Computed values

We ran DFT (r2SCAN) on the (001) face of ullmannite-type IrBiSe (6.3 Å film) and found that its surface energy σ is 0.89 J m⁻².
We ran r²SCAN+rVV10 on NiCO5 in P1 (remark: doubtful: the run may have ended in a false, metastable or unconverged electronic or spin state) and found that its formation energy from the elements is -0.85 eV per atom.
We ran DFT (r2SCAN) on the (11-20) surface of HgZn4STe4 in R3m (6.4 Å film) and found that its calculated direct band gap is 1.900 eV.
We ran hybrid DFT (HSE06) on a neutral vacant Ru site (Vac_Ru) in Mo5RuPtAl in No. 25 (32-atom cell) and found that its near-Fermi-level density of states (DOS, window half-width ≈ 0.4 eV) is 0.473 states/eV per atom.
When a neutral vacant Sc site (Vac_Sc) in Sc2AgGa in No. 225 (32-atom cell, from the pure elements) is calculated with TM (remark: doubtful: it includes the strain energy of another functional's geometry), the defect formation enthalpy ΔHf is 2.49 eV.
We ran DFT-PBEsol on Mg3ZnIn4As4Se4 in No. 160 and found that its formation energy from the elements is -0.58 eV per atom.
We ran PBEsol+D3(BJ) on a 2D sheet of InSiTe3 in No. 162 (1 layer) and found that its valence band maximum below the vacuum level is 5.10 eV.
When the (11-20) surface of SrTe in P63/mmc (11.5 Å film) is calculated with sX-LDA (remark: doubtful: it includes the strain energy of another functional's geometry), the surface energy σ is 0.63 J m⁻².
We ran r²SCAN-L on a neutral vacant Bi site (Vac_Bi) (next to 3 P and 3 S) in Bi3PS3 in No. 11 (28-atom cell, from the pure elements) (remark: doubtful: it includes the strain energy of another functional's geometry) and found that its defect formation enthalpy ΔHf is 3.15 eV.
When the (001) face of Sr2TaN3 in No. 15 (12.5 Å film) is calculated with hybrid DFT (HSE06), the mean nearest-neighbour (NN) spacing is 2.123 Å, the slab thickness between the outermost nuclei is 11.28 Å and the shortest interatomic distance is 1.863 Å.
We ran BEEF-vdW on the (100) face of BaRuZnP in No. 129 (4.0 Å film) (remark: doubtful: it includes the strain energy of another functional's geometry) and found that its surface energy σ is 0.95 J m⁻².
We ran DFT (r2SCAN) on the (10-10) face of Co2NiSi3 in No. 164 (13.5 Å film) and found that its calculated bandgap energy is 0.00 eV.
When a neutral vacant Ba site (Vac_Ba) (next to 6 Se) in Ba3Se2Po in No. 164 (24-atom cell, from the pure elements) is calculated with DFT (r2SCAN), the defect formation enthalpy ΔHf is 6.68 eV.
When the (101) surface of PdZnIn4 in P4/mmm (3.7 Å film) is calculated with DFT (r2SCAN) (remark: doubtful), the near-Fermi-level density of states (DOS, window half-width ≈ 0.2 eV) is 0.416 states/eV per atom.
When a neutral vacant Cr site (Vac_Cr) in CrCoAl5 in No. 123 (28-atom cell, from the pure elements) is calculated with PET-OMat-S (machine-learned potential), the defect formation enthalpy ΔHf is 0.15 eV.
When a neutral Nb antisite on the W site (Nb_W) in TaNb2WP4 in No. 25 (32-atom cell, from the pure elements) is calculated with hybrid DFT (HSE06) (remark: doubtful: it includes the strain energy of another functional's geometry), the defect formation enthalpy ΔHf is -1.55 eV.
We ran hybrid DFT (HSE06) on the (101) face of Sc2PdCu2 in No. 139 (9.6 Å film) (remark: doubtful: it includes the strain energy of another functional's geometry) and found that its surface energy σ is 1.75 J m⁻².
When LaZrCu in Cmcm is calculated with DFT-PBEsol, the formation energy from the elements is -0.03 eV per atom.
We ran HSE06+D3 on InAlS2Se in No. 36 and found that its unit-cell edge length a is 3.838 Å, its b-axis lattice constant is 19.88 Å, its unit-cell parameter c is 6.184 Å, its volumetric mass density is 4.010 g/cm³, its mean nearest-neighbour (NN) spacing is 2.331 Å and its average bond length from In to its 6 closest atoms is 2.650 Å.
We ran DFT (LDA) on a neutral vacant Ca site (Vac_Ca) (4-fold site) in Ca5NbN4F2 in No. 38 (36-atom cell, from the pure elements) (remark: doubtful: it includes the strain energy of another functional's geometry) and found that its defect formation enthalpy ΔHf is 1.49 eV.
We ran MACE-MPA-0+D3(BJ) (machine-learned potential) on WMoSSe3 in No. 10 and found that its lowest ω_opt(Γ) (< 0 if imaginary) is 19.36 cm-1.
We ran BEEF-vdW on beta-Y2Si2O7 and found that its formation energy from the elements is -3.32 eV per atom.
When a neutral vacant O site (Vac_O) (site 4 of 4) in CaMg2Ti2O7 in No. 44 (24-atom cell, from the pure elements) is calculated with SevenNet-0 (machine-learned potential), the defect formation enthalpy ΔHf is 5.50 eV.
We ran DFT (LDA) on the (10-10) face of Nb2IrCo3 in No. 194 (4.1 Å film) and found that its near-Fermi-level density of states (DOS, window half-width ≈ 0.2 eV) is 1.535 states/eV per atom.